{"formula": "B substituting for Si in plane 4 (site 3, 4 Si neighbors) at the a-Ti0.50Si0.50/Si interface, sample 6", "xc": "r2SCAN (VASP, relaxed, k points: 4)", "segregation energy ΔE_seg vs. bulk [eV]": -0.32, "ΔSBH for electrons [eV]": 0.697, "change in volume relative to the undoped structure [Å3]": -10.7}
{"formula": "P-doped a-Ti0.62(Si,Ge)0.38/Si0.5Ge0.5 contact stack (sample 1, dopant substituted for Ge at site 1 of the amorphous film, local environment of 3 Ti and 2 Si)", "xc": "HSE06 + SOC", "segregation energy ΔE_seg vs. bulk [eV]": -1.81, "ΔSBH for electrons [eV]": -0.119}
{"formula": "B for Si in the film (site 7, with 4 Ti, 2 Ge and 2 Si as neighbours) at a contact of amorphous Ti0.33(Si,Ge)0.67 on Si0.5Ge0.5, sample 4", "xc": "r2SCAN (VASP, relaxed, k points: 4)", "segregation energy ΔE_seg vs. bulk [eV]": -0.42, "ΔSBH for electrons [eV]": 0.01, "change in volume relative to the undoped structure [Å3]": -5.10}